Calculated properties

Task: estimate the optB86b-vdW on r2SCAN geometries result for Si replacing Ta in Ta2N (P-31m, #162) (remark: not checked against measurements).
Answer: solution energy of Si relative to bulk Si and bulk Ta 2.92 eV